First-principles data

formula; space group; theory; result
Sr4RhAg; C2/c; DFT (r2SCAN); "ω_p 2.25 eV; square root of the mean-square Fermi velocity 3.38 ×10⁵ m/s; bulk resistivity × electron mean free path 34.9 ×10⁻¹⁶ Ω m²; plasma frequency along the direction where it is lowest 1.86 eV; largest principal value of ω_p 2.66 eV; electrical resistivity times electron mean free path (ρ·λ) for transport along the best axis 26.1 ×10⁻¹⁶ Ω m²"
Ag4AuBi; Pmma; hybrid DFT (HSE06); computed band gap 0.00 eV
TlSnVBr6; No. 149; r2SCAN + spin-orbit coupling; "anisotropy constant K 0.29 MJ/m³; magnetic anisotropy energy (MAE) 0.55 meV per magnetic atom"
KNaCuCl3; No. 63; DFT (r2SCAN); "nearest-neighbour bond length d(Cu–Cl) 2.30 Å; nearest-neighbour bond length d(Na–Cl) 2.75 Å; nearest-neighbour bond length d(K–Cl) 3.18 Å"
V2Fe2Co2GeSi; No. 115; DFT (r2SCAN); "mean Bader atomic volume of vanadium 9.2 Å^3; mean Bader atomic volume of iron 11.7 Å^3; mean Bader atomic volume of cobalt 11.4 Å^3; mean Bader atomic volume of germanium 13.8 Å^3; mean Bader atomic volume of silicon 12.5 Å^3"
Cu18Ga; No. 148; DFT (r2SCAN); "real part of the dielectric function at 633 nm -11; dielectric loss factor ε″ at 633 nm wavelength 7.2"
ScNiRhZn; No. 216; DFT (r2SCAN); "ω_p 3.77 eV; square root of the mean-square Fermi velocity 3.72 ×10⁵ m/s; bulk resistivity × electron mean free path 15.2 ×10⁻¹⁶ Ω m²"
Sc2RhPd5; No. 55; DFT (r2SCAN); "interband ε_2 at 0.5 eV 47; interband ε_2 at 0.75 eV 35; interband ε_2 at 1 eV 17; interband ε_2 at 1.25 eV 14; interband ε_2 at 1.5 eV 18; interband ε_2 at 2 eV 19"
Y3AgIn; No. 63; DFT (r2SCAN); "per-atom electron population of the occupied Y(4d) states 2.0; centroid of the occupied Y 4d PDOS (E_F = 0) -1.58 eV; per-atom electron population of the occupied Ag(4d) states 9.8; centroid of the occupied Ag 4d PDOS (E_F = 0) -5.02 eV; per-atom electron population of the occupied In(5s) states 1.2; centroid of the occupied In 5s PDOS (E_F = 0) -5.85 eV"
C7H8AgN3O4; No. 2; r2SCAN+rVV10; "per-atom electron population of the occupied N(2p) states 2.9; occupied N 2p band centre relative to the VBM -5.84 eV; per-atom electron population of the occupied H(1s) states 0.6; occupied H 1s band centre relative to the VBM -5.94 eV"
In5Bi3; Cmmm; r2SCAN+rVV10; "per-atom electron population of the occupied Bi(6p) states 3.0; centroid of the occupied Bi 6p PDOS (E_F = 0) -2.87 eV"
YTiO3F; No. 12; DFT (r2SCAN); "hydrostatic pressure coefficient of the energy gap 16.8 meV/GPa; computed band gap volume deformation potential -1.37 eV; computed slope of the minimum direct gap vs. ln(V/V_0) -1.29 eV; bulk modulus B 81.7 GPa"
BaBi4O6Cl2; No. 139; r2SCAN+rVV10; formation enthalpy -1.63 eV atom⁻¹
Ca2GaTaO6; No. 12; r2SCAN shifted to the HSE06 gap; "static refractive index n(0) 1.99; electronic dielectric constant 3.96; optical constant n at 589 nm 2.03; long-wavelength birefringence 0.021; birefringence at 589 nm 0.021; Abbe number 40"
HfCu4In; No. 216; DFT (r2SCAN); DOS at the Fermi level (SOC included) 0.51 per eV per atom
Heusler Fe2MnSi; -; DFT (r2SCAN); "σ_abs/V for a small spherical nanoparticle in water at λ = 400–700 nm 8.2 μm²/μm³; σ_abs/V for a small spherical nanoparticle in water at λ = 700–1350 nm 4.7 μm²/μm³"